Computed values

amorphous SiO₂ surface with 4.1 OH groups per nm², band of the Si-O stretch of O bonded to Hf and Si (the higher in wavenumber of 2 such; one mode per cell) at the reacting site after the step O-H* + O-Hf(NEtMe)3* → (O)2Hf(NEtMe)2* + HNEtMe (earlier: Hf(NEtMe)4 binds at O-H and loses NEtMe as HNEtMe), 1.5 nm² cell / DFT (PBEsol) (remark: one small patch, and a learned potential made the glass; the product may have lower forms) / mean bond distance of the stretching bonds: 1.620 Å
otherwise H-terminated Si(001)-2×1, band of the antisymmetric Ge-H stretch of GeH3 bonded to Ge (mixed with the antisymmetric Ge-H stretch of GeH3 bonded to Si; 2 modes per cell) at the reacting site after the step Ge2H6(g) → GeH3* + GeH3* (at neighbouring atoms of two dimers in one row (bare Si and bare Ge)), 2.4 nm² cell / DFT (PBEsol) (remark: the product may have lower forms) / mean bond distance of the stretching bonds: 1.537 Å